When Ti substituting for Si at the coincidence interface of C54 TiSi2(001) with bcc Ta(110) (substituting for Si 0.9 Å from the interface plane, one antisite atom per 1.18 nm², matched at 6:15 surface cells, rotated by 10.7°, Ta strained by 1.6% and 0.2%, with a the shortest axis and c the longest) is calculated with r2SCAN meta-GGA (remark: not checked against measurements; an idealized interface, with no sites tried inside the Ta), the energy change on moving the solute from a substitutional site in bulk TiSi₂ to the segregation site is -0.93 eV.
We ran r2SCAN meta-GGA on P substituting for Ti at the coincidence interface of C54 TiSi2(001) with Ti-terminated TiN(111) (one solute per 1.38 nm² of interface, 7:19 surface-cell match, rotation angle 4.2°, TiN under -3.1% and -3.6% in-plane strain, a shortest, c longest) (remark: not checked against measurements; an idealized interface, with no sites tried inside the TiN; the host has moments that may be an artifact; the interface was relaxed in a higher electronic state) and found that its segregation energy at the most stable site, relative to a substitutional site in bulk TiSi₂ (negative = favorable segregation) is -3.68 eV.